DFT results

rutile (110) TiO2/ZrO2 SL, 1 cation planes alternating with 3, at zero stress, Pm space group, undistorted rutile axes ordered a ≤ b by LDA (remark: not checked against measurements) => length of lattice vector a 4.764 angstrom, unit-cell dimension b 4.764 angstrom, cell length c 3.177 angstrom, V/f.u. 36.05 Å^3, largest deviation of α, β or γ from 90° 0.7 °
Co(0001) with adsorbed NH3 and no other surface species or termination layer, non-dissociative adsorption, θ = 1.19 nm⁻² by r2SCAN+rVV10 (remark: this method missed its lab check) => adsorption energy E_ads (negative = exothermic) -0.98 eV
single copper adatom on copper (100) with tungsten on a quarter of the top-layer lattice sites by r2SCAN+rVV10 (remark: not checked against measurements; the added element's arrangement is assumed) => lowest hopping diffusion barrier 0.527 eV, adatom–substrate atom exchange barrier 0.546 eV
zinc-blende GeSi, vacancy on Ge's site, ordered approximant, net defect charge +2 e, 1×10²⁶ defects/m³, e-ph scattering omitted by r2SCAN + T-matrix and Boltzmann transport (remark: this method missed its lab check on dopants that give free carriers; the real, disordered material conducts heat much less well; a lower structure may have been missed; this charge state may not be the stable one; rough, as an atom is too loosely held to be harmonic; sensitive to a small gap between the defect's levels) => average inverse relaxation time for phonon-defect scattering at 0.5 THz 0.20 ns⁻¹, average inverse relaxation time for phonon-defect scattering at 1 THz 4.1 ns⁻¹, average inverse relaxation time for phonon-defect scattering at 1.5 THz 38 ns⁻¹, average inverse relaxation time for phonon-defect scattering at 2 THz 350 ns⁻¹, average inverse relaxation time for phonon-defect scattering at 3 THz 120 ns⁻¹, average inverse relaxation time for phonon-defect scattering at 4 THz 130 ns⁻¹
bond scission of adsorbed SiF2CH3 that gives CH3* and SiF2* on the Si-terminated (110) surface of Mo5Si3 by r2SCAN+rVV10//rev-vdW-DF2 (remark: the same calculation in rev-vdW-DF2 missed its lab check) => E_a from the adsorbed reactant 1.12 eV
amorphous In-Ga-O with In:Ga = 1:1, O atom (neighbours Ga at 1.84 Å (which has 4 O), Ga at 1.87 Å (4 O), In at 2.16 Å (5 O); 2.34 Å from the defect) at interstitial H (charge 0; as H on metal; nearest metals Ga at 1.9 Å, Ga at 2.5 Å, In at 2.7 Å, Ga at 2.7 Å and In at 2.7 Å) by r2SCAN (remark: a learned potential made the glass; this form is never the stable one in HSE06) => ¹⁷O Fermi contact term -30.8 MHz, principal value of A(¹⁷O) with the smallest magnitude -19.5 MHz, ¹⁷O hyperfine tensor eigenvalue of second-largest magnitude -19.5 MHz, oxygen-17 principal hyperfine parameter A of largest magnitude -53.3 MHz
third intermediate in the aqueous cleavage of the Si-Ge bond of SiH3-GeH3 (a cluster model of SiGe) by F⁻, 3 further explicit waters, etchant at 1 mol/L, associative path; at this point: with the bond broken and a new group on the center by ωB97M-V/SMD//B3LYP-D4 => partial charge on the central Si from IAO population analysis 1.06 e, IAO-derived partial atomic charge on the Ge being displaced -0.39 e
gaseous BMe(OH), name: hydroxo(methyl)boron by binary-encounter-Bethe (BEB) theory on Hartree-Fock orbitals with an ωB97M-V threshold (remark: not checked against measurements) => total cross section for ionization by electron impact at 8 eV 0.0549 Å², total cross section for ionization by electron impact at 10 eV 0.328 Å², total cross section for ionization by electron impact at 12 eV 0.570 Å², total cross section for ionization by electron impact at 15 eV 0.928 Å², total cross section for ionization by electron impact at 20 eV 2.27 Å², total cross section for ionization by electron impact at 30 eV 4.36 Å²
GeSi3 (P-4m2), sodium interstitial, ordered phase of the alloy by r2SCAN with HSE06 band edges + a hydrogenic model with r2SCAN's band mass (remark: a lower state may be missing; this method missed its lab check) => (+/0) thermodynamic transition level above the valence band edge 0.90 eV, (+/0) thermodynamic transition level below the conduction band edge 0.03 eV
overlayer of OH on Si-terminated HfSi(210) (b < c < a setting), A = 1.07 nm² by r2SCAN+rVV10//rev-vdW-DF2 (remark: not checked against measurements; lies above a mixture of thinner and denser layers in rev-vdW-DF2) => integral formation energy per adsorbate at 5.6 nm⁻², H2O(g)/H2(g) references -1.18 eV, integral formation energy per adsorbate at 11.2 nm⁻², H2O(g)/H2(g) references -1.00 eV
antipolar Pbca phase of ZrO2 with Ba substituted on 3.12% of the cation sites and 1.56% of the O sites vacant for charge compensation, epitaxially strained to the (111) plane of the polar phase at +3% biaxial strain, in its own lowest-energy orientation, single Zr31BaO63 SQS by LDA (remark: not checked against measurements) => pseudocubic lattice parameter, shortest axis 5.077 angstrom, intermediate pseudo-cubic cell parameter 5.118 angstrom, pseudocubic long-axis length 5.292 angstrom
reaction Mo(EtCp)2* + H* → Mo(EtCp)* + EtCpH* on Mo(110), EtCpH: 1-ethylcyclopentadiene by harmonic transition-state theory on rev-vdW-DF2 (remark: this method missed its lab check on barriers; the saddle is only one stage's, and another may be higher; DFT didn't follow the whole path) => log10(k_f/s⁻¹) at 200 °C, per site at unit coverages -7.3, log10(k_f/s⁻¹) at 300 °C, per site at unit coverages -3.7, log10(k_f/s⁻¹) at 400 °C, per site at unit coverages -1.2, log10(k_rev/s⁻¹) at 300 °C, per site at unit coverages 3.8